First-principles data

Calculations on the reaction Ni(tmeda)(CH3)Cl* → Ni(tmeda)Cl* + CH3* on Al-terminated Ni2Al3(10-11) (tmeda: tetramethylethylenediamine) with harmonic transition-state theory on r2SCAN+rVV10//rev-vdW-DF2 (remark: the same calculation in rev-vdW-DF2 missed its lab check on barriers) yield a lg(k_rev/s⁻¹) at 300 °C, site-normalised, unit coverages of 2.0.
Calculations on an O atom (of a hydroxyl; neighbours Ga at 1.88 Å (which has 4 O), Ga at 1.94 Å (5 O); H at 0.976 Å; 0.98 Å from the defect) at interstitial H (charge +1; as a hydroxyl; nearest metals Ga at 2.4 Å, Ga at 2.5 Å, Ga at 3.0 Å, Ga at 3.1 Å and Ga at 3.2 Å) in amorphous Ga2O3 with HSE06 ΔSCF on r2SCAN geometries (remark: a learned potential made the glass; without the cell's charged background, about 0.2 eV higher per unit of positive charge) yield an oxygen 1s core-level binding energy minus its mean value in the film without defects of 2.02 eV.
Calculations on the •Si≡Si_2O defect in the near-interface region of HfO2/SiO2 on (001)-oriented Si (structural model 2) (0.5 Å into the Si from interface 1, the upper (001) face of Si against SiO2, total charge 0, reaction: Si• + HF → Si-F + H) with HISS + transition-state theory with a kT/h prefactor (remark: one path at one site in one model; the released atom ends up bonded, not free; an end point may not be fully relaxed; not checked against measurements) yield a log10(k_rev/s⁻¹) with zero-point energy correction at 125 °C of -28.2 and a log10(k_rev/s⁻¹) with zero-point energy correction at 400 °C of -11.2.
With rev-vdW-DF2, we obtain for an ordered monolayer of the thiol C12H23F3S (R-SH → RS* + ½ H2, R = 12,12,12-trifluorododecyl) on bare Ir(111) (3.14 molecules per nm², 1 per cell) (remark: this kind of calculation missed its lab check) a z_max(molecules) − z_max(uncoated surface), excluding H atoms of 11.6 Å.
With RPBE//rev-vdW-DF2, we obtain for adsorbed cyclo[CH2CH2CH2CH2CH2] on the Al-terminated NiAl(100) surface (remark: the same calculation in rev-vdW-DF2 missed its lab check) an adsorption energy (negative values indicate binding) of 0.18 eV and a formation energy relative to CH4(g) and H2(g) of 4.29 eV.
With r2SCAN with semicore states, we obtain for an O atom (bonded to 2 In and 2 Zn at 1.97 to 2.27 Å) in amorphous oxide of In and Zn in the atomic ratio 1:2 (defect-free, melt-quenched sample 3) (remark: such values missed their lab check; a learned potential made the glass; the sign means little, as η is near 1) a ¹⁷O C_Q of 2.18 MHz.
With harmonic transition-state theory on RPBE//rev-vdW-DF2, we obtain for N2H4(ads) → 2 NH2(ads) on Mo(321) with 10.8 preadsorbed F atoms per nm² (lateral cell area: 1.11 nm²) (remark: any barrier to entering the layer is left out) a log₁₀ of the reaction probability per gas-surface collision at 300 °C, without blocking by the layer of -7.6.
Calculations on a Ga–H defect pair (Ga_Si–H_i) in zinc-blende Si0.5Ge0.5 (space group F-43m) (an ordered alloy, charge -1, spin 1/2, about Cs symmetry, nucleus: Ga with 4 Ge at 2.40 to 2.41 Å, part of the defect, 4.36 Å from the atom with the most spin) with HSE06 (remark: this charge is never the stable one; probably depends on the cell's size) yield a Voronoi atomic spin population ρ of 0.005 electrons, a p-projected spin magnetization within the atom's PAW sphere of -0.002 electrons and an integrated d spin density inside the atomic PAW sphere of 0.003 electrons.
Calculations on the polar o-phase of ZrO2 (Pca2₁) ((011) film, biaxial strain ε = -1%, uniform switching, tetragonal pathway) with LDA (remark: the same calculation in r2SCAN+rVV10 missed its lab check; real films switch at far lower fields) yield an intrinsic switching field from the maximum slope of the energy path, forward of 10.6 MV/cm and an Ec,int from the path's maximum slope, backward direction of 10.5 MV/cm.
Calculations on chemical (antisite) disorder in Ru2Al3 (space group I4/mmm) (order parameter η = 0.00 (η = 1 ordered, η = 0 random), parallel initial spins, ions fixed at their sites, isotropic average over directions) with PBEsol + Kubo-Greenwood (remark: not checked against measurements; the lattice partly rebuilt itself on relaxing; a cell changed shape, which a film might not allow; relaxed without spin) yield a spin-up residual resistivity (spin parallel to the initial moments) of 420 μΩ·cm and a ρ0↓ (↓ = spin antiparallel to the starting moments) of 420 μΩ·cm.
With r²SCAN, we obtain for the polar Pca2₁ phase of ZrO2 with 6.25 cat.% Ba and 12.5 cat.% Ta (zero stress, one Zr26Ta4Ba2O64 special quasirandom structure (SQS)) a direction-averaged clamped-strain static permittivity of 29.2, an εaa(0) at fixed strain, a being the long axis of 24.9, a static dielectric constant along b at fixed strain of 32.3 and a static dielectric constant along the polar c axis at fixed strain of 30.3.
Calculations on the reaction MoH2(NH3)Cp2* → MoH(NH3)Cp2* + H* on Mo/N-terminated β-Mo2N(001) with optB88-vdW//rev-vdW-DF2 (remark: the same calculation in rev-vdW-DF2 missed its lab check; an adsorbate's ring lies on the surface, and has nearly left its metal; the barrier may be far too high, as the path may not begin at the reactant's lowest pose) yield a transition-state energy relative to the adsorbed reactant of 0.75 eV.
Calculations on an initially bare α-MoO3(010) slab carrying 10.8 adsorbed HF per nm² (A = 1.29 nm² per surface cell) with r2SCAN+rVV10 (remark: a rebuilt layer, which a real surface needn't reach; from a provisional projection; the slab may be too thin) yield a ⟨ICOHP⟩ of F–H bonds, added F bound to 1 H of -8.36 eV and an ICOBI_avg (F–H) for added F with 1 F–H bonds of 0.56.
Calculations on N at the Σ11 (332)[1-10] symmetric tilt grain boundary in fcc Cu (interstitial, 0.83 solute atoms per nm²) with r²SCAN yield a d_min(N-Cu) of 2.06 Å, a Bader partial charge on the N solute of -1.21 e and a grain boundary expansion relative to the clean boundary, measured along the boundary normal of 0.02 Å.
With ωB97M-V/SMD//B3LYP-D4, we obtain for the hydrolysis of the Ge–O bond of GeH3-OH in aqueous solution (in neat water with 3 additional explicit waters, associative route) (remark: this method missed its lab check) a gas-phase electronic contribution to the activation free energy at 25 °C of 77.0 kJ mol⁻¹, a continuum solvation component of the Gibbs free energy barrier at 25 °C of -12.2 kJ mol⁻¹, a contribution of the zero-point energy change to the free energy of activation at 25 °C of -5.2 kJ mol⁻¹, a thermal enthalpy correction to ΔG‡ (excluding ZPE) at 25 °C of -2.8 kJ mol⁻¹ and a −TΔS contribution to ΔG‡ at 25 °C of 42.9 kJ mol⁻¹.
With r2SCAN+rVV10, we obtain for the reaction Ga(CH3)3(g) + H* → Ga(CH3)2* + CH4(g) (exchange with a surface group; the two bonds swap partners) at a surface Si atom on H-covered Si(111) (lateral cell area of 1.15 nm²) a product-state bond length of the newly formed Ga–Si bond of 2.41 Å.